Computed values

r²SCAN gives CoGa₂Se₄ (space group I4̄2m, #121) a GH of 27.10 GPa, a VRH Young's modulus of 67.84 GPa, a maximum zone-centre vibrational frequency of the computational cell of 288.5 cm-1, a max. atomic spin moment ms of 2.385 μB, a Poisson's ratio (Hill) of 0.252 and an isotropic aggregate VP of 3.990 km/s. PET-OMat-S (machine-learned potential) predicts that MgYSn2 (space group P4/mmm) has a GH of 23.65 GPa, a VRH Young's modulus of 62.23 GPa, an elastic constant C11 of 78.58 GPa, an elastic constant C12 of 48.09 GPa, an elastic constant C13 of 35.85 GPa and an elastic constant C33 of 111.5 GPa. GGA-PBEsol predicts that BaSiS3 (space group C2/m) has a GH of 15.24 GPa, a VRH Young's modulus of 39.90 GPa, a Poisson's ratio (Hill) of 0.309, an isotropic aggregate VP of 3.926 km/s and a transverse wave speed cT in a polycrystalline solid of 2.062 km/s. GGA-PBEsol predicts that Ba₃Bi₂ (space group R3̄, #148) has a GH of 13.87 GPa, a VRH Young's modulus of 35.22 GPa, an elastic constant C11 of 48.19 GPa, an elastic constant C12 of 21.88 GPa, an elastic constant C13 of 12.70 GPa and an elastic constant C33 of 40.69 GPa. PET-OMat-S (machine-learned potential) predicts that Ca4Cd4SiGe3 (space group I4mm) has a GH of 27.67 GPa, a VRH Young's modulus of 69.39 GPa, a maximum zone-centre vibrational frequency of the computational cell of 214.6 cm-1, a formation energy referenced to the P4/nmm phases of CaCdGe and CaCdSi of 1.155 meV atom⁻¹, a Poisson's ratio (Hill) of 0.254 and an isotropic aggregate VP of 4.140 km/s. GGA-PBEsol gives As₃CdMgPPbSi (space group P1, #1) a GH of 24.21 GPa, a VRH Young's modulus of 63.58 GPa, a maximum zone-centre vibrational frequency of the computational cell of 435.4 cm-1, a formation energy referenced to the P1 phases of Mg₂PbSiPAs₃ and Cd₂PbSiPAs₃ of -0.651 meV atom⁻¹, a Poisson's ratio (Hill) of 0.313 and an isotropic aggregate VP of 4.173 km/s. HSE gives CCr₂Sn (space group P6₃/mmc, #194) (remark: doubtful) a GH of 74.60 GPa, a VRH Young's modulus of 185.2 GPa, an elastic constant C11 of 240.0 GPa, an elastic constant C12 of 85.48 GPa, an elastic constant C13 of 57.14 GPa and an elastic constant C33 of 203.7 GPa. PET-OMat-S (machine-learned potential) predicts that Ag2SbAlTe4 (space group I-4) (remark: doubtful: the cell is unstable against strain in DFT) has a GH of 6.36 GPa, a VRH Young's modulus of 18.05 GPa, an elastic constant C11 of 43.95 GPa, an elastic constant C12 of 32.68 GPa, an elastic constant C13 of 33.59 GPa and an elastic constant C33 of 47.83 GPa. SevenNet-l3i5 (machine-learned potential) gives ordered KBa₀.₅Sr₀.₅Sb (space group P4̄m2, #115) a GH of 6.78 GPa, a VRH Young's modulus of 18.07 GPa, an elastic constant C11 of 26.61 GPa, an elastic constant C12 of 15.57 GPa, an elastic constant C13 of 11.77 GPa and an elastic constant C33 of 30.27 GPa. PET-MAD-S 1.6 (machine-learned potential) gives TlCdRhF6 (space group P312) a GH of 9.40 GPa, a VRH Young's modulus of 25.87 GPa, an elastic constant C11 of 57.76 GPa, an elastic constant C12 of 40.50 GPa, an elastic constant C13 of 25.03 GPa and an elastic constant C33 of 35.18 GPa. GGA-PBEsol predicts that double perovskite strontium aluminum tantalate (external pressure of 5 GPa) has a GH of 124.5 GPa, a VRH Young's modulus of 310.8 GPa, an elastic constant C11 of 365.3 GPa, an elastic constant C12 of 125.5 GPa and an elastic constant C44 of 127.7 GPa. PET-OMAD-S (machine-learned potential) gives AgGaSrZn₂ (space group Imm2, #44) a GH of 20.20 GPa, a VRH Young's modulus of 54.23 GPa, a Poisson's ratio (Hill) of 0.343, an isotropic aggregate VP of 3.613 km/s, a transverse wave speed cT in a polycrystalline solid of 1.768 km/s and a θD from elastic constants of 216.6 K. GGA-PBEsol predicts that rock-salt yttrium(III) phosphide has a GH of 62.63 GPa, a VRH Young's modulus of 152.9 GPa, an elastic constant C11 of 220.3 GPa, an elastic constant C12 of 26.96 GPa, an elastic constant C44 of 46.51 GPa and a maximum zone-centre vibrational frequency of the computational cell of 288.4 cm-1. GGA-PBEsol gives ordered HgSe₀.₂Te₀.₈ (space group I4̄m2, #119) a GH of 13.96 GPa, a VRH Young's modulus of 37.83 GPa, an elastic constant C11 of 67.91 GPa, an elastic constant C12 of 25.69 GPa, an elastic constant C13 of 38.26 GPa and an elastic constant C33 of 52.78 GPa. GGA-PBEsol gives CsK3Au2BiSb (space group Pm) a GH of 6.93 GPa, a VRH Young's modulus of 18.30 GPa, a maximum zone-centre vibrational frequency of the computational cell of 173.1 cm-1, a formation energy referenced to the Pm phases of CsK₃Au₂Sb₂ and CsK₃Au₂Bi₂ of 1.227 meV atom⁻¹, a Poisson's ratio (Hill) of 0.321 and an isotropic aggregate VP of 2.150 km/s. PET-OMAD-S (machine-learned potential) gives Ag₂LaPd₄ (space group I4/mmm, #139) a GH of 32.07 GPa, a VRH Young's modulus of 88.34 GPa, an elastic constant C11 of 150.0 GPa, an elastic constant C12 of 118.7 GPa, an elastic constant C13 of 89.35 GPa and an elastic constant C33 of 186.8 GPa. GGA-PBEsol predicts that AsBiCa₂K₂ (space group P4mm, #99) has a GH of 10.16 GPa, a VRH Young's modulus of 26.09 GPa, an elastic constant C11 of 41.39 GPa, an elastic constant C12 of 3.80 GPa and an elastic constant C13 of 14.44 GPa. PET-MAD-S 1.6 (machine-learned potential) predicts that MgZrIrIn (space group F-43m) has a GH of 50.24 GPa, a VRH Young's modulus of 133.3 GPa, an elastic constant C11 of 163.3 GPa, an elastic constant C12 of 110.0 GPa, an elastic constant C44 of 76.75 GPa and a Poisson's ratio (Hill) of 0.326. MACE-MPA-0 (machine-learned potential) predicts that Al₂O₉Sr₃Zr (space group P3̄m1, #164) has a GH of 67.73 GPa, a VRH Young's modulus of 176.8 GPa, an elastic constant C11 of 240.2 GPa, an elastic constant C12 of 105.2 GPa, an elastic constant C13 of 111.5 GPa and an elastic constant C33 of 226.8 GPa. PET-MAD-S 1.6 (machine-learned potential) gives GeRuTa (space group P6̄m2, #187) a GH of 50.07 GPa, a VRH Young's modulus of 138.4 GPa, an elastic constant C11 of 332.0 GPa, an elastic constant C12 of 248.9 GPa, an elastic constant C13 of 75.55 GPa and an elastic constant C33 of 330.4 GPa. PET-OMat-S (machine-learned potential) gives Ni₂Zn₃Zr (space group P6/mmm, #191) a GH of 64.87 GPa, a VRH Young's modulus of 167.4 GPa, an elastic constant C11 of 215.2 GPa, an elastic constant C12 of 93.22 GPa, an elastic constant C13 of 83.68 GPa and an elastic constant C33 of 243.8 GPa. SOGGA gives ordered LiMg₀.₅Hg₀.₅As (space group P4̄m2, #115) a GH of 32.11 GPa, a VRH Young's modulus of 79.97 GPa, an elastic constant C11 of 100.5 GPa, an elastic constant C12 of 25.61 GPa, an elastic constant C13 of 32.37 GPa and an elastic constant C33 of 89.38 GPa. MACE-MPA-0 (machine-learned potential) gives Ag₄RuTi₃ (space group P4/mmm, #123) a GH of 28.10 GPa, a VRH Young's modulus of 78.32 GPa, an elastic constant C11 of 146.3 GPa, an elastic constant C12 of 132.0 GPa, an elastic constant C13 of 110.8 GPa and an elastic constant C33 of 125.7 GPa. PET-OMat-S (machine-learned potential) gives Si₆TiZr₂ (space group C222, #21) a GH of 78.25 GPa, a VRH Young's modulus of 193.8 GPa, a Poisson's ratio (Hill) of 0.238, an isotropic aggregate VP of 7.030 km/s, a transverse wave speed cT in a polycrystalline solid of 4.120 km/s and a θD from elastic constants of 540.1 K. GGA-PBEsol gives Hg₆S₃Se₂Te (space group R3m, #160) a GH of 14.12 GPa, a VRH Young's modulus of 38.88 GPa, an elastic constant C11 of 72.90 GPa, an elastic constant C12 of 45.23 GPa, an elastic constant C13 of 37.85 GPa and an elastic constant C33 of 84.98 GPa. EAM (force field) predicts that Ta₂W₅ (space group R3̄m, #166) has a GH of 126.5 GPa, a VRH Young's modulus of 328.1 GPa, an elastic constant C11 of 446.9 GPa, an elastic constant C12 of 188.4 GPa, an elastic constant C13 of 177.7 GPa and an elastic constant C33 of 443.7 GPa. MACE-MPA-0+D3(BJ) (machine-learned potential) predicts that Ca₂O₆SrTe (space group R3̄, #148) has a GH of 56.17 GPa, a VRH Young's modulus of 143.2 GPa, an elastic constant C11 of 200.3 GPa, an elastic constant C12 of 81.42 GPa, an elastic constant C13 of 55.60 GPa and an elastic constant C33 of 174.6 GPa. PET-MAD-S 1.6 (machine-learned potential) predicts that La₂Pd₃RhTi₄ (space group Amm2, #38) (remark: doubtful: it relaxed to a cell whose proportions differ from the given one's by over 8%) has a GH of 18.21 GPa, a VRH Young's modulus of 51.30 GPa, a maximum zone-centre vibrational frequency of the computational cell of 285.7 cm-1, a Poisson's ratio (Hill) of 0.408, an isotropic aggregate VP of 4.052 km/s and a transverse wave speed cT in a polycrystalline solid of 1.595 km/s. EAM (force field) predicts that Cu₂PdPt₅ (space group I4/mmm, #139) has a GH of 64.35 GPa, a VRH Young's modulus of 176.9 GPa, a maximum zone-centre vibrational frequency of the computational cell of 220.0 cm-1, a formation energy referenced to the P4/mmm phases of Pt₃Cu and Pd₃Cu of 6.831 meV atom⁻¹, a Poisson's ratio (Hill) of 0.375 and an isotropic aggregate VP of 4.213 km/s. SevenNet-0 (machine-learned potential) gives MoPd3 (space group I4/mmm) a GH of 37.39 GPa, a VRH Young's modulus of 105.4 GPa, an elastic constant C11 of 212.3 GPa, an elastic constant C12 of 194.8 GPa, an elastic constant C13 of 175.5 GPa and an elastic constant C33 of 240.9 GPa. PET-MAD-S 1.6 (machine-learned potential) predicts that Cu₃PtTa₂ (space group R3̄m, #166) has a GH of 89.58 GPa, a VRH Young's modulus of 234.8 GPa, an elastic constant C11 of 327.7 GPa, an elastic constant C12 of 172.2 GPa, an elastic constant C13 of 133.3 GPa and an elastic constant C33 of 325.7 GPa. GGA-PBEsol predicts that CdAs2O6 (space group P-31m) has a GH of 62.38 GPa, a VRH Young's modulus of 163.3 GPa, an elastic constant C11 of 319.8 GPa, an elastic constant C12 of 142.4 GPa and an elastic constant C13 of 74.18 GPa.